With HSE06 on r2SCAN geometries, we obtain for an H on metal at interstitial H (charge -1) in amorphous InGaZnO4 (remark: such values missed their lab check, which had only other elements; a learned potential made the glass; some sites aren't minima in HSE06; some sites include a lasting rearrangement of the glass; most sites probably have a lower form) an avg. absolute ²H QCC (C_Q, 66 sites) of 0.064 MHz, a ²H C_Q magnitude (min. of 66 sites) of 0.026 MHz, a highest absolute value of C_Q(²H) across 66 sites of 0.108 MHz, a 1σ variation over 66 sites in the unsigned ²H NMR quadrupolar coupling C_Q of 0.017 MHz and an average absolute quadrupolar coupling constant C_Q of H-2, 16 sites bonded to 1 Ga and 1 Zn of 0.068 MHz.